First-principles data

CaMg$_5$Sn$_6$ (No. 12) by optPBE-vdW -> N(E) within ~0.4 eV of E$_F$ 0.431 states/eV per atom
CuGePSe (No. 160), neutral point defect Se$_{Cu}$, 28 atoms per supercell by DFT (r2SCAN) -> average outward displacement of the defect's nearest neighbors 0.193 angstrom, largest displacement of a host atom 0.782 angstrom
Zr15C10N2O3 (P-1), far pair by MS-PBEl (remark: doubtful: it includes the strain energy of another functional's geometry) -> defect pairing energy (negative when pairing is favourable) -0.059 eV
In$_6$N$_3$PAs$_2$ (No. 8), neutral point defect V$_{In}$ (site 6 of 6), 36-atom simulation cell, with respect to the elemental phases by PET-MAD-S 1.6 (machine-learned potential) -> defect formation energy 3.14 eV
PdGeS (No. 29), neutral point defect V$_{S}$, 24-atom simulation cell, with respect to the elemental phases by hybrid DFT (HSE06) (remark: doubtful: it includes the strain energy of another functional's geometry) -> defect formation energy 2.02 eV
BeZnTe$_2$ (No. 26) by DFT (PBEsol) -> directional harmonic mean hole mass ⟨1/m$_h$*⟩⁻¹ 0.322 m₀, Hill-averaged shear modulus G$_H$ 30.69 GPa, Hill Young's modulus E$_H$ 77.60 GPa, polycrystalline Poisson's ratio ν (Hill average) 0.264, v$_L$ (polycrystal) 4.168 km s⁻¹
ZrZn$_3$ (No. 194), neutral point defect Zn$_{Zr}$, 24 atoms per supercell by M06-SX -> N(E) within ~0.4 eV of E$_F$ 0.284 states/eV per atom
(001)-oriented SrPo surface (No. 225), 6.8 Å thick film by hybrid DFT (HSE06) -> E$_{vac}$ − E$_{CBM}$ 2.33 eV
(110)-oriented Rh$_2$AgSi surface (No. 123), 6.1 Å thick film by MACE-MPA-0 (machine-learned potential) -> surface energy γ 1.54 J/m^2
rhombohedral perovskite LaGaO$_3$, point defect Sr$_{La}$, 1 in every 8 substituted by DFT-LDA (remark: doubtful: it includes the strain energy of another functional's geometry) -> substitution energy 3.52 eV
Hg3ZnSe2Te2 (R3m), (11-20) surface, 4.4 Å film by DFT (r2SCAN) -> surface energy γ 0.11 J/m^2
ordered PtS$_{1.5}$Se$_{0.5}$ (No. 12), atomically thin sheet, layer count 1 by rev-vdW-DF2 (remark: doubtful) -> conduction-band effective mass 0.36 m₀
(10-11)-oriented Ba$_2$Ag$_6$In surface (No. 164), 8.2 Å thick film by BLYP -> N(E) within ~0.2 eV of E$_F$ 0.569 states/eV per atom
(100)-oriented MgZrRh surface (No. 129), 9.7 Å thick film by DFT (PBEsol) -> workfunction 3.86 eV
HfGa2-type TiAl$_2$, neutral point defect V$_{Ti}$, in the titanium-rich limit, using a cell of 24 atoms by SevenNet-0 (machine-learned potential) -> defect formation energy 1.80 eV
(001)-oriented NbPtAu surface (No. 63), 9.2 Å thick film by SevenNet-l3i5 (machine-learned potential) -> surface energy γ 1.30 J/m^2